Computed values

Within harmonic transition-state theory on r2SCAN+rVV10//rev-vdW-DF2, the reaction Co(acac)3* → Co(CH3C(O)CHC(CH2)O)(acac)2* + H* on Si-terminated CoSi2(111) precovered with 16.1 Si per nm² (1.49 nm² cell, acac: acetylacetonate) (remark: the same calculation in rev-vdW-DF2 missed its lab check on clean surfaces' barriers; may be too fast, as any rise to the separated fragments isn't counted) is found to have a log10 k_fwd (s⁻¹) at 200 °C of -9.7, a log10 k_fwd (s⁻¹) at 300 °C of -5.7, a log10 k_fwd (s⁻¹) at 400 °C of -2.8 and a log10 of the reactive uptake coefficient per gas-surface collision at T = 300 °C of -7.9.

F on O's site next to N on O's site in cubic Y2O3 in Ia-3 (charge +1, spin 1/2, about C1 symmetry, nucleus: O with 4 Y at 2.21 to 2.34 Å, 4.64 Å from the atom with the most spin) was studied in HSE06, where its ¹⁷O A-tensor eigenvalue of smallest magnitude equals -3.24 MHz, its ¹⁷O HFC principal value A_ii (second largest in magnitude) equals -3.27 MHz, its principal component of A(¹⁷O) with the largest absolute value equals -10.6 MHz and its core-polarisation term of the isotropic ¹⁷O HFCC equals 1.98 MHz.

bond cleavage in CH3CH(CH3)OH* to yield CH3CH(CH3)O* and H* on Ir(111) with an acetylacetonate adlayer of 3.1 ligands nm⁻² (1.61 nm² cell, acac: acetylacetonate) was studied in RPBE//rev-vdW-DF2 (remark: the layer has a lower arrangement that the search missed; the search may have missed a lower arrangement of the layer), where its transition-state energy relative to the gas-phase reactant equals 2.54 eV.

Within HSE06 on r2SCAN geometries, an O atom (bonded to 1 In and 2 Ga; 3.38 Å from the defect) at an O vacancy holding two H (charge +2; as one H on metal and a hydroxyl; the missing O was bonded to 1 In and 2 Ga; nearest metals Ga at 1.8 Å, Ga at 1.9 Å, In at 2.3 Å, Ga at 3.1 Å and Ga at 3.3 Å) in non-crystalline In-Ga oxide of metal composition In:Ga = 1:5 (remark: such values missed their lab check; a learned potential made the glass) is found to have a ¹⁷O quadrupole coupling constant (C_Q) of 6.10 MHz.

Within r2SCAN ΔSCF, an In atom (neighbours O at 2.12, 2.13, 2.15, 2.16 and 2.19 Å; H at 1.94 Å; nearest metal In at 2.98 Å; 1.94 Å from the defect) at an O vacancy holding one H (charge +1; as H on metal; the missing O was bonded to 4 In; nearest metals In at 2.1 Å, In at 2.3 Å, In at 2.5 Å, In at 2.6 Å and Ga at 3.3 Å) in amorphous In-Ga-Zn oxide (In:Ga:Zn = 4:1:1) (remark: not checked against measurements; a learned potential made the glass; without the cell's charged background, about 0.2 eV higher per unit of positive charge) is found to have an In 3d chemical shift in binding energy, referenced to the average of all In sites in the defect-free film of 0.19 eV.

A surface C atom (bonded to 3 Si, and to P of the adsorbate; level with the adsorbate-free surface's top heavy atom) beside reacted PH3 (split into PH2 (on C) and H (on Si)) on unterminated 4H-SiC(11-20) surface (coverage = 0.93/nm2) was studied in HSE06 ΔSCF on r2SCAN+rVV10 geometries (remark: its lab check passed, but had no case like this; other products may be lower), where its BE(C 1s) relative to E_vac of the surface prior to adsorption (single-line experimental calibration) equals 289.24 eV and its C 1s binding energy shift relative to the substrate peak equals 1.34 eV.

Within RPBE on r2SCAN geometries, the recoil ejection of O from the surface of initially bare cubic TaN(100), then modified (N replaced by O: 1.3 per nm²) (outermost O coordinated to 1 Ta of the surface, kicked straight out along the normal, lateral cell area 0.77 nm², 0 K) (remark: not checked against measurements; may be of another electronic state than r2SCAN's) is found to have a ΔE for removal of neutral O to infinity (all atoms frozen) of 8.53 eV.

Within r2SCAN, Ag on Al's site in ScAl7N8 in Cm (an ordered alloy, on the 2a site with 4 N neighbours at a mean 1.91 Å) (remark: this charge state isn't settled) is found to have a nearest-neighbor Ag-N distance (charge state +2) of 2.09 Å and a silver displacement from the lattice site in the +2 charge state of 0.27 Å.